Simulation summary

Q: What does DFT-r2SCAN give for Ge5Si (#164) (remark: doubtful)?
A: The lattice contribution to the c-axis thermal conductivity at 300 K is 28.71 W/m-K.

Task: estimate the GW (G0W0 from PBEsol) result for zincblende BeS (ε_biax = +1% in the (110) plane).
Answer: computed minimum direct band gap 6.908 eV

Task: estimate the DFT (LDA) result for Ga4PSb3 (#65).
Answer: enthalpy of formation 0.01 eV per atom

Q: What does v2-sregTM give for ZrTiSi (#139) (ε_biax = -1.2% in the (001) plane)?
A: The near-Fermi-level density of states (DOS, window half-width ≈ 0.2 eV) is 0.891 states/eV per atom.

Task: estimate the r²SCAN+D3(BJ) result for Pt4TeS3Se4 (Cm).
Answer: near-Fermi-level density of states (DOS, window half-width ≈ 0.4 eV) 0.173 states/eV per atom, maximum zone-centre vibrational frequency of the computational cell 329.5 cm⁻¹ and energy of mixing ΔE_mix (reference states: PtSSe and PtTeSe, both in space group P2/m) 12.53 meV/atom

Q: What does DFT-PBEsol give for TiRuIrGa (#216) (remark: without LO-TO splitting)?
A: The highest Γ-point phonon frequency is 248 cm⁻¹.

Q: What does DFT-r2SCAN give for Mn2Au3Cu (#123)?
A: The enthalpy of formation is -0.24 eV per atom.

Q: What does DFT-PBEsol give for CuIn3N2S2 (P-4m2) (remark: without LO-TO splitting)?
A: The highest Γ-point phonon frequency is 501 cm⁻¹.

Q: What does DFT-r2SCAN give for Al4PAs3 (#160) (at 2 GPa)?
A: The computed bandgap energy is 1.69 eV.

Task: estimate the DFT-HSE06 result for Ag2AsS3 (#44) (ε_biax = -4.5% in the (100) plane) (remark: doubtful: it relaxed to a cell whose proportions differ from the given one's by over 8%; without LO-TO splitting).
Answer: highest Γ-point phonon frequency 412 cm⁻¹

Task: estimate the DFT-HSE06 result for Rb4H4TeSSe2 (#8).
Answer: enthalpy of formation -0.74 eV per atom

Task: estimate the r²SCAN+SOC result for Ca2Os2Ge2C (#12).
Answer: enthalpy of formation -0.49 eV per atom

Task: estimate the DFT-HSE06 result for Ni3ZnAl2 (#123).
Answer: incompressibility 162 GPa

Q: What does DFT-PBEsol give for MgTlInCl4 (#8)?
A: The volume is 25.9 Å³/atom.

Task: estimate the v2-sregTM result for Ba2Au (Cmce).
Answer: computed bandgap energy 0.00 eV

Task: estimate the DFT-HSE06 result for In2GaN3 (#164) ([0001] axis strained uniaxially by -0.75%).
Answer: computed bandgap energy 1.51 eV

Q: What does DFT-HSE06 give for MgO?
A: The computed minimum direct band gap is 6.542 eV.
Experimentally, MgO (Fm-3m) has a band gap of 8.0 eV (probably optical gap).

Task: estimate the HSE12s result for MgZnRh2N2 (#123).
Answer: volume 11.8 Å³/atom

Q: What does DFT-PBEsol give for CsNaAg2Te2 (#164) (remark: doubtful)?
A: The average high-frequency dielectric constant is 9.635 and the polarization-averaged long-wavelength refractive index is 3.104.

Task: estimate the rVV10 result for TiSn2S3Se3 (#146).
Answer: softest optical mode frequency at q = 0 (negative if unstable) 51.15 cm⁻¹

Q: What does DFT-HSE06 give for Ru5Ni (#187) ([1-100] axis strained uniaxially by +1.2%)?
A: The volume is 12.9 Å³/atom.

Task: estimate the DFT-r2SCAN result for Ga7P5Sb2 (R3m) (on the lattice of In7P5Sb2) (remark: without LO-TO splitting).
Answer: highest Γ-point phonon frequency 285 cm⁻¹

Q: What does DFT-PBEsol give for MgRhNi2C (#123)?
A: The softest optical mode frequency at q = 0 (negative if unstable) is 129.9 cm⁻¹.

Q: What does DFT-PBEsol give for GaAlO2 (R-3m) (-2.4% uniaxial strain along [1-100])?
A: The volume is 10.2 Å³/atom.